Simulation summary

RPBE predicts that Si at the Σ13 (431)[-111] symmetric tilt grain boundary in fcc Cu (1.02 solute atoms per nm²) (remark: the same calculation in r2SCAN missed its lab check) has a segregation energy at the most favorable segregation site, referenced to the lowest-energy bulk Cu site (negative means segregation is favorable) of -0.36 eV.